Calculated properties

formula & space group & case & theory & remark & result & experiment \\
\hline
MoCoSi & F-43m & (110) surface, 9.8 Å film & r2SCAN & doubtful: it includes the strain energy of another functional's geometry & surface energy 2.05 J/m² & - \\
Au & I4/mmm, No. 139 & (001) surface plane, 5.7-Å-thick slab & PBE & doubtful: it includes the strain energy of another functional's geometry & surface energy 0.97 J/m² & Au (fcc, Fm-3m): mean surface energy = 1.4 J/m² (solid surface tension) \\
TiZrHf$_{2}$S$_{8}$ & C2/m, No. 12 & free-standing 2D crystal, 1L nanosheet & PBE+D3(BJ) & - & mean distance to the nearest neighbour 2.495 Å; height between the outermost atoms 2.980 Å; lattice constant a 3.571 Å; lattice constant b 12.34 Å & - \\
Si$_{5}$C$_{3}$Ge$_{2}$ & C2, No. 5 & (100) surface plane, 7.6-Å-thick slab & RPBE & doubtful: it includes the strain energy of another functional's geometry & surface energy 1.41 J/m² & - \\